First-principles data

## ZnTa2N4 [Fd-3m]
the Wannier-Mott model (on r2SCAN's masses and permittivity) results
remark: by the Wannier-Mott model
computed exciton binding energy included in the optical gap: 0.02 eV

## In1 S1 Te1 [P2$_1$/c]
the Wannier-Mott model (on r2SCAN's masses and permittivity) results
remark: by the Wannier-Mott model
computed exciton binding energy included in the optical gap: 0.05 eV

## Al4 C4 Si1 [P6$_3$mc]
the Wannier-Mott model (on r2SCAN's masses and permittivity) results
remark: by the Wannier-Mott model
computed exciton binding energy included in the optical gap: 0.06 eV

## Na1 Sb1 Sn1 Te3 [P3m1]
the Wannier-Mott model (on r2SCAN's masses and permittivity) results
remark: by the Wannier-Mott model
computed exciton binding energy included in the optical gap: 0.01 eV